Simulation summary

CaPtGe₂ (calcium platinum germanide) [Immm, #71], (1 0 1) facet by r2SCAN → workfunction 3.18 eV
ZrN [P63/mmc], (10-10) surface by r2SCAN → ΔE_F* (r2SCAN) -3.097 eV
ordered Hg₀.₂₅Cd₀.₇₅S [P-43m, #215], Mgᵢ center by a hydrogen-like model (on r2SCAN+rVV10's band mass) (remark: a hydrogen-like estimate) → donor ionization energy 0.01 eV, deepest defect transition level, from the nearer of the VBM and CBM 0.06 eV
B₇Fe₈Li₁₆MgO₃₂ [P1, #1] by HSE06 (remark: the magnetic order is undecided) → maximum atomic magnetic moment μ_max 3.80 μ_B, saturation magnetization 0.17 T, energy advantage of parallel spin alignment over the best alternative arrangement -44 meV per magnetic atom
Ag2ZnSnS4 [I-4] by HSE06+D3 → calculated smallest direct gap 1.74 eV, calculated band-gap energy (incl. SOC) 1.73 eV, density ρ 4.93 g cm⁻³, formation energy ΔE_cp relative to the most competing phases -12 meV atom⁻¹; vs experiment: density 4.822 g/cm³ (pirquitasite, X-ray density, natural mineral)
AgAs₂ (silver arsenide) [C2/c, #15] by r2SCAN → compression modulus 59 GPa
intermetallic ScFeAl [Cmcm, #63] by r2SCAN → modulus of rigidity (G) 68 GPa, modulus of elasticity 166 GPa
As₄CdGeIn₂ [I-42m, #121], (1 0 3) facet by r2SCAN → surface energy γ 0.64 J/m²
BiTeO4 [Cc], (31-2) surface by r2SCAN+rVV10 (remark: may be polar) → surface energy γ 0.96 J/m²
C₂Sc₄Se [R-3m, #166] by r2SCAN → density ρ 3.92 g cm⁻³, formation energy ΔE_cp relative to the most competing phases 28 meV atom⁻¹, cohesive energy 5.86 eV per atom, Fermi-level density of states 0.26 per eV per atom
Bi2Mn2O7 [I-42d] by r2SCAN → maximum atomic magnetic moment μ_max 2.49 μ_B, saturation magnetization 0.00 T, energy advantage of parallel spin alignment over the best alternative arrangement -22.1 meV per magnetic atom
HoBiS₃ (holmium bismuth sulfide) [Pnma, #62] by r2SCAN+rVV10 → density ρ 6.82 g cm⁻³, formation energy ΔE_cp relative to the most competing phases 48 meV atom⁻¹
Y2NiSi [P21/m] by r2SCAN → density ρ 5.12 g cm⁻³, formation energy ΔE_cp relative to the most competing phases 33 meV atom⁻¹, cohesive energy 5.06 eV per atom, Fermi-level density of states 0.34 per eV per atom
intermetallic Sc₁₂ZrAl₃ [P4/mmm, #123] by r2SCAN → calculated E_gap 0.00 eV
rock salt CTi, (1 0 0) facet by PBEsol → surface energy γ 1.90 J/m²; vs experiment: CTi (Fm-3m): mean surface energy 1.19 J/m² (polycrystal)
HoRh₃B₂ (holmium rhodium boride) [P6/mmm, #191] by r2SCAN → compression modulus 229 GPa
Hf₁₀In₃Sb₃ (hafnium indium antimonide) [P-62m, #189], (0001) facet by RPBE → H adsorption energy (RPBE) -1.34 eV
Ba₂TmGaSe₅ (barium thulium gallium selenide) [Cmc2₁, #36] by r2SCAN → formation energy per atom -1.92 eV per atom
intermetallic Li₉Sc₂₆Ru₁₈ [Cm, #8] by MS2 → V/N 18.5 Å³ per atom
CuMg₂AlTe₄ (copper magnesium aluminum telluride) [Pmn2₁, #31] by the study of doping limits (r2SCAN+rVV10, against HSE06's band edges) → n-type doping limit below the CBM 1.301 eV, p-type doping limit relative to the valence band maximum 0.56 eV
NaInW₂O₈ (sodium indium tungsten oxide) [P2/c, #13] by r2SCAN+rVV10, averaged at 300 K → average hole effective mass 4.19 mₑ
Rb2K2OI2 [I4/mmm] by r2SCAN+rVV10 → formation energy per atom -1.53 eV per atom
intermetallic PdPtBi₂ [P-3m1, #164] by r2SCAN+rVV10 → compression modulus 114 GPa
NaZn₂GaTe₄ (sodium zinc gallium telluride) [I-42m, #121] by DD-RSH-CAM with spin-orbit coupling → calculated E_gap 2.09 eV